{"compound": "clean Ir(111)", "system": "band of the skeletal bend at N bonded to two C and two Ir (mixed with the skeletal bend at Ir bonded to 9 Ir and N; the 3rd highest in wavenumber of 3 such; one mode per cell) at the reacting site after the step Ti(NMe2)4 → Ti(NMe2)3* + NMe2*, A_cell = 1.0 nm²", "method": "DFT (PBEsol)", "remark": "such values missed their lab check in r2SCAN+rVV10; the product may have lower forms", "harmonic wavenumber [1/cm]": 332}
{"compound": "HfO2/SiO2 bilayer on (001) silicon", "system": "O atom (bonded to 2 Si at 1.62 to 1.64 Å with an angle of 149°; 2.0 Å from the defect's centre; at the Si/SiO2 interface at the channel's lower face) at a Si dangling bond (backed by two Si and one O) with added F (charge 0; 0.1 Å into the amorphous SiO2 from the Si/SiO2 interface at the channel's lower face) in a stack", "method": "HSE06 hybrid DFT", "remark": "one small model of the interface", "IAO-derived net atomic charge q(O) in the ground state [e]": -0.90}